First-principles data

crystal; space group; case; method; remark; Seebeck coefficient at 900 K and a carrier concentration of 1e+18 cm⁻³ [μV K⁻¹]; Seebeck coefficient at 900 K and a carrier concentration of 1e+19 cm⁻³ [μV K⁻¹]; Seebeck coefficient at 900 K and a carrier concentration of 1e+20 cm⁻³ [μV K⁻¹]; Seebeck coefficient at 900 K and a carrier concentration of 1e+21 cm⁻³ [μV K⁻¹]
PdSeO3; P21/m; holes; r2SCAN with spin–orbit coupling; The undoped crystal's own electrons and holes change the coefficient by 10 μV/K or more up to 10¹⁸ per cm³ at 900 K, and the second set's often at heavier doping and lower temperature too. Those values hang on the gap, and on giving electrons and holes the same relaxation time. r2SCAN usually makes a gap too narrow. HSE06 gives these bands a gap of 2.80 eV; 730; 573; 376; 186